Computed values

adsorbate-free W (110) facet, surface W atom (bonded to 10 W, and to Cl and Sn of the adsorbate; 0.1 Å above the adsorbate-free surface's top heavy atom; one of 2 alike) beside reacted SnCl4 (split into Sn (on W) and 4 × Cl (on W)), adsorption density 0.88 nm⁻² by PBEsol ΔSCF on r2SCAN+rVV10 geometries (remark: its lab check passed, but had no case like this; other products may be lower) -> W 4f7/2 binding energy (referenced to the Fermi level, calibrated to one measured line) 31.23 eV, XPS chemical shift of W 4f7/2 from the substrate component -0.16 eV